Calculated properties

Calculations on Sc4SSeTe4 [Cm] with r2SCAN+D3(BJ) yield a mean atomic volume of 27.5 Å³ per atom.